At the r²SCAN+D4 level, SeSCl$_{2}$ [R3, rhombohedral] shows a magnetization M of 0.0 μB per atom.

At the DFT-r2SCAN level, MnPdF6 [R-3] shows a calculated E$_{g}$ (direct) of 1.88 eV.

According to G0W0 from r²SCAN, SnTa$_{2}$O$_{6}$ [C2/c, monoclinic] (gap: G0W0, wavelength: 589, thickness: 500) has a one-shot GW gap E$_{g}$ to which the spectrum is adjusted of 3.71 eV.

According to DFT-r2SCAN, BaLaAgCuO4 [P4mm] has an enthalpy of formation of -2.1 eV/atom.

At the DFT-r2SCAN level, RbCoMn2O4 [I-4] shows a magnetization M of 0.8 μB per atom.

At the DFT-PBE level, CrMnGaC [R3m] shows an enthalpy of formation of -0.1 eV/atom.

At the DFT-r2SCAN level, LaCrOSe [P4/nmm] shows a magnetization M of 0.0 μB per atom.

At the DFT-r2SCAN level, Mn$_{2}$CrSbO$_{6}$ [R3, rhombohedral] shows a calculated density of 5.61 g/cm³, a signed distance to the hull of all other phases (positive above) of 42 meV/atom and a cohesive energy of 4.92 eV/atom.

At the DFT-PBE level, Ag$_{2}$Ba$_{9}$S$_{8}$ [R-3m, rhombohedral] shows an enthalpy of formation of -1.8 eV/atom.

At the RPBE against the same mixture level, MnNiSn [F-43m, cubic] (compare: mixture) shows an energy above the competing-phase mixture (RPBE) of 35 meV/atom.

At the DFT-PBE level, La$_{2}$(CN$_{2}$)$_{3}$ [C2/m, monoclinic] shows a calculated density of 3.01 g/cm³, a signed distance to the hull of all other phases (positive above) of 20 meV/atom and a cohesive energy of 6.54 eV/atom.

At the DFT-r2SCAN level, SrFe(CN)4 [C2/m] (remark: the magnetic order is undecided) shows a magnetization M of 0.0 μB per atom.

At the r²SCAN+rVV10 level, K2MnSe2 [Ibam] shows a calculated density of 3.29 g/cm³ and a cohesive energy of 3.43 eV/atom.

In experiments on BaFe2O4 (hexagonal, P63/mmc), the density is 4.78 g/cm³ (298 K, X-ray). At the DFT-HSE06 level, barium monoferrite [P6$_{3}$22, hexagonal] shows a calculated E$_{g}$ (direct) of 4.83 eV, a calculated density of 4.55 g/cm³ and a signed distance to the hull of all other phases (positive above) of 17 meV/atom.

At the r²SCAN+rVV10 level, Pb(OH)Cl·2H$_{2}$O [P2$_{1}$, monoclinic] (spin-paired calculation) shows an enthalpy of formation of -1.1 eV/atom.

According to r²SCAN+rVV10, NdPb4Sb4 (neodymium lead antimonide) [P3m1, no. 156] has a mean atomic volume of 33 Å^3/atom.

According to DFT-HSE06, CrMoO$_{3}$ [R-3, rhombohedral] has a largest atom-resolved magnetic moment of 2.40 μB and a magnetization of 0.00 T.

According to DFT-PBE, NaGd$_{2}$CF$_{3}$ [R3m, rhombohedral] has a calculated E$_{g}$ (direct) of 1.37 eV.

According to r²SCAN+U, Li$_{2}$CrO$_{3}$ [R3m, rhombohedral] has a mean atomic volume of 8 Å^3/atom.

According to DFT-r2SCAN, Mn$_{2}$Co$_{2}$C [P4/mmm, tetragonal] has a mean atomic volume of 11 Å^3/atom.

At the r²SCAN+rVV10 level, Ga$_{2}$SnTeSe$_{2}$ [P3m1, trigonal] shows a calculated density of 5.21 g/cm³, a signed distance to the hull of all other phases (positive above) of 77 meV/atom and a cohesive energy of 3.37 eV/atom.

According to r²SCAN+rVV10, AgBaYTe3 [Cmcm] has a calculated density of 6.19 g/cm³, a signed distance to the hull of all other phases (positive above) of -32 meV/atom and a cohesive energy of 4.37 eV/atom.

According to DFT-r2SCAN, Ta$_{4}$WC$_{3}$ [P6$_{3}$/mmc, hexagonal] has a calculated density of 15.23 g/cm³, a signed distance to the hull of all other phases (positive above) of 156 meV/atom, a cohesive energy of 8.30 eV/atom and an electronic density of states at the Fermi level N(E$_{F}$) of 0.31 per eV per atom.

According to DFT-r2SCAN, Nb$_{4}$Hg [R-3m, rhombohedral] has a calculated band gap of 0.0 eV.